C2 Cr1 N2 V3 in No. 187 was studied in PET-OMat-S (machine-learned potential), where its E_f equals -0.57 eV per atom.

C12H14N4O6Hg in No. 2 was studied in DFT (r2SCAN) (remark: doubtful: it includes the strain energy of another functional's geometry), where its E_f equals -0.38 eV per atom.

Al1 N2 Ti1 in No. 8 was studied in r2SCAN+rVV10 (remark: doubtful: it includes the strain energy of another functional's geometry), where its E_f equals -1.62 eV per atom.

Within DFT-PBEsol, Ru3 V2 Y1 in No. 123 is found to have an E_f of -0.23 eV per atom.

MoCoPt6 in P4/mmm was studied in MACE-MPA-0 (machine-learned potential) (remark: not the ground state), where its E_f equals -0.15 eV per atom.

Within BEEF-vdW, Ti3Te4 in C2/m (remark: doubtful: it includes the strain energy of another functional's geometry) is found to have an E_f of -0.65 eV per atom.

Within r2SCAN+rVV10, ordered GeS0.4Se1.6 in No. 12 is found to have an E_f of -0.20 eV per atom.

RbSnTe2 in I4/mcm was studied in DFT (r2SCAN), where its E_f equals -0.67 eV per atom.

Within MACE-MPA-0 (machine-learned potential), In3 P6 Sc2 Y1 in No. 156 is found to have an E_f of -0.67 eV per atom.

Within DFT (LDA), CrBiO3 in Pm-3m (remark: not the ground state; doubtful: it includes the strain energy of another functional's geometry) is found to have an E_f of -1.80 eV per atom.

Ag2Sb2MnSe6 in C2/m was studied in DFT (LDA) (remark: doubtful: it includes the strain energy of another functional's geometry), where its E_f equals -0.13 eV per atom.

Within rev-vdW-DF2, S10 Sn4 Ti1 in No. 164 is found to have an E_f of -0.68 eV per atom.

Within rSCAN, CoCuSn2 in P-3m1 (remark: doubtful: it includes the strain energy of another functional's geometry) is found to have an E_f of 0.08 eV per atom.

Within PET-OMat-S (machine-learned potential), Pb1 S5 Sn4 in No. 79 is found to have an E_f of -0.45 eV per atom.

Within SCAN, Ba3IrO6 in C2/m (remark: doubtful: it includes the strain energy of another functional's geometry) is found to have an E_f of -2.21 eV per atom.

Within DFT-PBEsol, Hf2ZrScNb4 in Cmm2 (Cmm2 order with 67% unlike pairs) is found to have an E_f of 0.10 eV per atom.

Within DFT-PBEsol, Li4AuCu3 in Pmm2 is found to have an E_f of -0.08 eV per atom.

Within DFT-PBEsol, Co2 Mo1 Ru3 in No. 187 is found to have an E_f of 0.15 eV per atom.

Be4Zn2Se5Te in P3m1 was studied in PET-OMat-S (machine-learned potential), where its E_f equals -0.66 eV per atom.

Within vdW-DF3-opt1, Mo1 Rh1 Ti2 in No. 221 is found to have an E_f of -0.55 eV per atom.

Al5 Ni3 in No. 12 was studied in DFT (r2SCAN), where its E_f equals -0.44 eV per atom.

Within MS-B86bl, Hg1 Pb1 S1 Se1 in No. 156 is found to have an E_f of -0.17 eV per atom.

Mo1 Ni1 Ru2 in No. 123 was studied in RPA@r2SCAN, where its E_f equals 0.02 eV per atom.

Within hybrid DFT (HSE06), Mg2GdPd in I4/mmm is found to have an E_f of -0.31 eV per atom.

Cd4 S3 Se3 Sn2 in No. 8 was studied in DFT (r2SCAN), where its E_f equals -0.59 eV per atom.

Al1 Ca1 In2 Mg1 in No. 119 was studied in DFT-PBEsol, where its E_f equals -0.25 eV per atom.

Within SevenNet-l3i5 (machine-learned potential), Mn5Ni in P-62m is found to have an E_f of -0.05 eV per atom.

Within optPBE-vdW, Sc4CoPd2Zn in R-3m is found to have an E_f of -0.65 eV per atom.

K1 Li1 P1 Rb1 in No. 11 was studied in hybrid DFT (HSE06), where its E_f equals -0.40 eV per atom.

Ir1 Sn8 in No. 189 was studied in DFT-PBEsol, where its E_f equals -0.10 eV per atom.

Within DFT (r2SCAN), Al1 Bi3 Ni12 in No. 123 is found to have an E_f of 0.07 eV per atom.

Within DFT (r2SCAN), Co5 Rh4 in No. 139 is found to have an E_f of 0.03 eV per atom.